cubic NiCu$_4$Sn [F$\bar{4}$3m] | HSE | volume: 13.4 Å³ per atom
cubic SrCaAuSb [F$\bar{4}$3m] | rSCAN | volume: 28.5 Å³ per atom
Sn5GeSi3C3 [Cm], +2% biaxial strain in the (010) plane | GGA-PBEsol | volume: 20.9 Å³ per atom
orthorhombic Zr$_3$TaC$_4$ [Cmmm] | HSE | volume: 12.3 Å³ per atom